Computed values

- amorphous InGaZnO4 of low density (4.75 g/cm³), O atom (of a hydroxyl; neighbours Zn at 1.96 Å (which has 4 O), Zn at 2.02 Å (4 O), In at 2.52 Å (5 O); H at 0.963 Å; 0.96 Å from the defect) at interstitial H (charge +1; as a hydroxyl; nearest metals Zn at 2.6 Å, Zn at 2.6 Å and In at 3.1 Å): LAK on r²SCAN geometries (remark: such values missed their lab check; a learned potential made the glass) ¹⁷O quadrupolar coupling constant C_Q -6.67 MHz, η_Q 0.52